- UMoO5 (No. 54): r2SCAN+U electric field gradient V$_{zz}$ at Mo 19.9 ×10²¹ V/m², asymmetry parameter η of the Mo EFG tensor 0.29, magnitude of e²qQ/h at the Mo site 10.6 MHz, highest NQR transition frequency for Mo 3.12 MHz
- Co$_{5}$YP$_{2}$ (Immm, orthorhombic): r²SCAN average QTAIM atomic volume of Y 13.6 Å^3, average QTAIM atomic volume of Co 11.6 Å^3, average QTAIM atomic volume of P 14.1 Å^3
- GaSc$_{2}$ (P6$_{3}$/mmc, hexagonal): r²SCAN normalized volume derivative of the magnetic moment, (V/M)(dM/dV) 0.28, bulk modulus 77.0 GPa
- Sr2Cu2In (Immm): r²SCAN interband imaginary permittivity ε″ at 0.5 eV 46, interband imaginary permittivity ε″ at 0.75 eV 53, interband imaginary permittivity ε″ at 1 eV 54, interband imaginary permittivity ε″ at 1.25 eV 38, interband imaginary permittivity ε″ at 1.5 eV 17, interband imaginary permittivity ε″ at 2 eV 8.4
- UCsF$_{5}$ (Imma, orthorhombic): r2SCAN+U distance to the convex hull 90 meV atom⁻¹, volumetric mass density 4.63 g/cc
- ThCrS$_{3}$ (Pnma, orthorhombic): r2SCAN shifted to the HSE06 gap long-wavelength index of refraction 2.80, clamped-ion dielectric permittivity ε(∞) 7.82, refractive index at 589 nm 3.18, long-wavelength refractive-index anisotropy 0.182, birefringence value (Δn) at λ = 589 nm 0.477, photon energy hν at the 1 per micron onset of direct absorption 2.28 eV
- Ni$_{12}$Sc$_{2}$P$_{7}$ (P$\bar{6}$, hexagonal): r²SCAN electronic density of states at the Fermi level N(E$_{F}$) 0.52 per eV per atom
- Rb2PrSmSe4 (P2/m): r2SCAN+rVV10 ΔH$_{f}$ -2.02 eV per atom
- K2Ga2As2O7 (Imm2): HSE06 calculated band gap 4.76 eV
- Sn$_{3}$O$_{2}$F$_{2}$ (Pnma, orthorhombic): r²SCAN r²SCAN energy gap without spin-orbit interaction 2.42 eV
- K$_{2}$UB$_{2}$O$_{6}$ (R$\bar{3}$m, rhombohedral): r2SCAN+U saturation magnetic polarisation J$_{s}$ 0.15 T
- C5H5NO2 (P212121): r2SCAN+SOC r2SCAN E$_{g}$ w/ SOC 3.91 eV